| compound | system | method | remark | electronic energy of the post-reactive complex measured from the reactants at infinite separation [kJ mol⁻¹] |
|---|---|---|---|---|
| SiF₃-Si(SiH₃)(GeH₃)₂ + HF reaction in water (Si-Si cleavage, SiGe cluster model) | microsolvated by 3 extra waters, 1 mol/L etchant, associative route | ωB97M-V/SMD//B3LYP-D4 | this method missed its lab check | -147.4 |
| Hf–O bond cleavage by H₃PO₄ in the hafnium silicate cluster model Hf(OH)₃-OSi(OH)₃ in aqueous solution | with 3 extra explicit water molecules and 1 M etchant, route where the new group first attaches to the metal | ωB97M-V/SMD//B3LYP-D4 | this method missed its lab check; includes the metal's uptake of water; the metal may hold too few waters; forms with a further bridge, which can be much lower, were left out | -162.7 |
| reaction of the SiCN model cluster Si(CH₃)(OH)₂-NHSiH₃ with HF₂⁻ and NH₄⁺ in water that breaks the Si–N bond | associative reaction path, 1 M etchant as a preformed complex, 3 added explicit waters | ωB97M-V/SMD//B3LYP-D4 | this method missed its lab check | -90.0 |
| the aqueous cleavage of the Si-O bond of SiF3-OSiH3 (a cluster model of SiO2) by water | 4 further explicit waters, in pure water, associative path | ωB97M-V/SMD//B3LYP-D4 | this method missed its lab check | -46.7 |
| aqueous reaction of H₃PO₄ with SiF₃–NHSi(NH₂)₃ (a molecular model of silicon nitride) to cleave the Si–N linkage | microsolvated by 3 extra waters, 1 mol/L etchant, associative route | ωB97M-V/SMD//B3LYP-D4 | this method missed its lab check | -144.0 |
| Si–Ge oxidation by HO₂⁻(aq) in SiGe modeled as the Si(GeH₃)(OH)F-GeH₃ cluster | 3 additional explicit water molecules, 1 M etchant, stepwise oxidation | ωB97M-V/SMD//B3LYP-D4 | this method missed its lab check | -550.4 |
| aqueous-phase F⁻ attack that cleaves the Si–N bond of the SiN_x model cluster Si(OH)₃-NHSi(NH₂)₃ | microsolvated by 3 extra waters, 1 mol/L etchant, associative route | ωB97M-V/SMD//B3LYP-D4 | this method missed its lab check | -72.0 |
| Si-Si bond rupture of Si(OH)₂-Si under attack by water (with help from NH₃) in aqueous solution, on an edge of a ten-atom cage of silicon with H caps, as on a (100) face (cluster model) | microsolvated by 3 extra waters, 1 mol/L etchant, associative route | ωB97M-V/SMD//B3LYP-D4 | this method missed its lab check | -133.2 |
| HF-induced splitting of Ge(SiH₃)(OH)₂-SiH₃ (SiGe model cluster) at its Ge–Si bond under aqueous conditions | microsolvated by 6 extra waters, 1 mol/L etchant, associative route | ωB97M-V/SMD//B3LYP-D4 | this method missed its lab check | -75.9 |
| water-induced Ga–O bond scission in aqueous GaF₂(H₂O)-OGa(OH)₂(H₂O) (a molecular model of Ga₂O₃) | hydrolysis in pure water, 3 additional explicit water molecules | ωB97M-V/SMD//B3LYP-D4 | this method missed its lab check; includes the metal's uptake of water; the metal may hold too few waters; forms with a further bridge, which can be much lower, were left out | -83.5 |
| reaction of H₃O⁺(aq) with the SiO₂ model cluster SiF₃-OSi(OH)₃ that hydrolyzes the Si–O bond | 1 additional explicit water molecule(s), etchant 1 mol/L, associative pathway | ωB97M-V/SMD//B3LYP-D4 | this method missed its lab check; with so few waters the separated reactants lie too high, so the etchant seems too reactive | -4.3 |
| Si-O bond of Si(OH)₃-OCH₃ (model cluster of deposited SiO₂) cleaved in water by H₃PO₄ | microsolvated by 3 extra waters, 1 mol/L etchant, associative route | ωB97M-V/SMD//B3LYP-D4 | this method missed its lab check | -58.9 |
| H₃PO₄-induced splitting of InCl₂(H₂O)-SbH₂ (InSb model cluster) at its In–Sb bond under aqueous conditions | with 3 extra explicit water molecules and 1 M etchant, route where the new group first attaches to the metal | ωB97M-V/SMD//B3LYP-D4 | this method missed its lab check; includes the metal's uptake of water; the metal may hold too few waters | -37.3 |
| the aqueous cleavage of the Si-O bond of Si(OH)3-OAl(OH)2(H2O) (a cluster model of a silicate of Al) by acid hydrolysis with H3O⁺ | 3 further explicit waters, etchant at 1 mol/L, associative path | ωB97M-V/SMD//B3LYP-D4 | this method missed its lab check; includes the metal's uptake of water; the metal may hold too few waters; forms with a further bridge, which can be much lower, were left out | -85.7 |
| the aqueous cleavage of the Ga-As bond of Ga(OH)2(H2O)-AsH2 (a cluster model of GaAs) by acid hydrolysis with H3O⁺ | 1 further explicit water, etchant at 1 mol/L, hydrolysis | ωB97M-V/SMD//B3LYP-D4 | this method missed its lab check; includes the metal's uptake of water; the metal may hold too few waters; with so few waters the separated reactants lie too high, so the etchant seems too reactive | -62.9 |
| reaction in which water breaks the Si-F bond of aqueous Si(OH)₃-F | model with 2 extra explicit waters, reacting associatively in pure water | ωB97M-V/SMD//B3LYP-D4 | this method missed its lab check | -20.7 |